First-principles data

LDA predicts that B2 TiRu in Pm-3m (-1.6% biaxial strain in the (110) plane) has a near-Fermi-level density of states (DOS, window half-width ≈ 0.2 eV) of 0.275 states/eV per atom and a mean carrier speed at the Fermi energy of 6.795 10⁵ m/s.